Q: What does r2SCAN+rVV10 give for a 4-atom Re cluster on α-cristobalite SiO2(101) with 4.9 single silanols per nm² (lowest flat-lying form) (remark: may include a change of the surface itself; the flat form isn't level)?
A: The min. d(Re–Re), intracluster is 2.24 Å, the d_min(O_surf) is 2.22 Å, the Σq_Bader over the cluster atoms is 0.19 e, the net spin magnetisation of the cluster by Hirshfeld partitioning is 0.0 μ_B and the cluster adhesion energy referenced to the unrelaxed gas-phase cluster in its supported shape (positive means bound) is 2.16 eV.

Task: estimate the r2SCAN+rVV10 result for a cluster of 3 Re atoms on a MoS2 monolayer (most favorable stacked or standing-up configuration).
Answer: min. d(Re–Re), intracluster 2.29 Å, d_min(S_surf) 2.22 Å, Σq_Bader over the cluster atoms 1.09 e, net spin magnetisation of the cluster by Hirshfeld partitioning 0.6 μ_B and cluster adhesion energy referenced to the unrelaxed gas-phase cluster in its supported shape (positive means bound) 5.14 eV